Calculated properties

CB electrons in Cu₂InGaSe₄ (I-42m) was studied in r2SCAN + SOC (remark: The undoped crystal's own electrons and holes change the coefficient by 10 μV/K or more up to 10¹⁸ per cm³ at 600 K and up to 10¹⁹ at 900 K, and the second set's often at heavier doping and lower temperature too. Those values hang on the gap, and on giving electrons and holes the same relaxation time. r2SCAN usually makes a gap too narrow. HSE06 gives these bands a gap of 0.78 eV), where its highest power factor over relaxation time (300 K) equals 1.6 ×10¹⁰ W/(m K² s), its highest power factor over relaxation time (600 K) equals 6.7 ×10¹⁰ W/(m K² s) and its highest power factor over relaxation time (900 K) equals 15 ×10¹⁰ W/(m K² s).

Within DFT-r2SCAN, AuIrF₆ (P-1) (remark: without LO-TO splitting) is found to have a top optical phonon of 607 cm-1.